At the r2SCAN+U level, monoclinic RbFeBP$_2$O$_8$(OH) (P2$_1$/c) shows an energy above the ground-state hull of 0.0 meV/atom and a volumetric mass density of 3.19 g/cm3. At the r2SCAN+rVV10 level, monoclinic Rb$_2$PbHg$_2$Se$_4$ (C2/m) shows an energy above the ground-state hull of 16 meV/atom, a cohesive energy of 2.66 eV/atom, a volumetric mass density of 6.59 g/cm3 and a SOC-corrected formation energy of -0.749 eV/atom. According to r2SCAN, monoclinic Cs$_8$Fe$_2$O$_7$ (P2$_1$/c) has a paramagnetic Curie temperature θ$_p$ of -342 K. According to r2SCAN+U, CsRb2U2O7 (Cmcm) has a magnetization of 0.053 T. According to r2SCAN+U, Fe2Pt2O7 (Fd-3m) has a splitting between the top valence band and the next same-spin band of 0.34 eV. At the r2SCAN level, V4MoSn (P4/mmm) shows a tin 5p occupation number per atom of 3.0 and an occupied Sn 5p band center relative to the Fermi level of -4.04 eV. According to r2SCAN, rhombohedral KNi$_2$Se$_3$ (R$\bar{3}$m) has a splitting of the top two valence bands of 0.03 eV. At the r2SCAN level, orthorhombic ScHfCu$_6$ (Pmm2) shows an average Sc Bader charge of 1.58 e, an average Hf Bader charge of 1.59 e and an average Cu Bader charge of -0.53 e. According to r2SCAN+U, Na3Ba2NpO6 (C2/m) has an energy above the ground-state hull of 46 meV/atom and a volumetric mass density of 5.49 g/cm3. According to r2SCAN, orthorhombic Cs$_2$PbO$_3$ (Cmcm) has a calculated minimum direct band gap of 2.05 eV and a calculated band gap including spin-orbit coupling of 2.07 eV. At the r2SCAN level, Ca2ScRh4As3 (P-4m2) shows a plasma energy of 2.66 eV, an rms electron group velocity at E$_F$ of 3.33 ×10⁵ m/s, a product of electrical resistivity ρ and carrier mean free path λ of 24.4 ×10⁻¹⁶ Ω m², a ħω_p,min of 2.53 eV, a largest principal value of ω$_p$ of 2.91 eV and a resistivity scaling figure of merit ρλ for the best axis of 22.1 ×10⁻¹⁶ Ω m². At the r2SCAN+U level, CuCo2(PO4)2 (P-1) shows a ratio of bulk to shear moduli (K/G) of 2.12, a v$_l$ of 6.07 km/s, a transverse sound velocity of 3.26 km/s, a mean acoustic wave velocity of 3.64 km/s, a θ$_D$ of 486 K and a minimum lattice thermal conductivity of 1.4 W/mK.